According to DFT-r2SCAN, Ga4AlBAs4Sb2 (Cm) has an E_f of -0.26 eV atom⁻¹.

At the DFT (LDA) level, NbAu2Ag (P4/mmm) (remark: doubtful: it includes the strain energy of another functional's geometry) shows an E_f of -0.11 eV atom⁻¹.

According to DFT-PBEsol, ScHf2N3 (P-3m1) has an E_f of -2.00 eV atom⁻¹.

According to rMS-RPBEl, Ag8Au2Sn2BiSb3 (Fmm2) (remark: doubtful: it includes the strain energy of another functional's geometry) has an E_f of 0.03 eV atom⁻¹.

According to DFT-PBEsol, LaY3Hf3ZrO14 (R-3m) has an E_f of -3.66 eV atom⁻¹.

At the optB88-vdW level, Cd6S5O (R3) (remark: doubtful: it includes the strain energy of another functional's geometry) shows an E_f of -0.91 eV atom⁻¹.

According to MACE-MPA-0 (machine-learned potential), La4Co2Zn2Cd (P2/m) has an E_f of -0.25 eV atom⁻¹.

At the DFT-PBEsol level, Y3RhPd2InSn2 (Amm2) shows an E_f of -0.94 eV atom⁻¹.

According to DFT-r2SCAN, ordered Mg0.5Hg0.5SiP2 (I-4) has an E_f of -0.33 eV atom⁻¹.

At the PET-MAD-S 1.6 (machine-learned potential) level, PbNbF6 (Fm-3m) shows an E_f of -2.95 eV atom⁻¹.

At the DFT-HSE06 level, CuFeCoSnGe (Pmma) (remark: doubtful) shows an E_f of 0.02 eV atom⁻¹.

According to DFT-PBEsol, AgHg2InSeS3 (Cm) has an E_f of -0.30 eV atom⁻¹.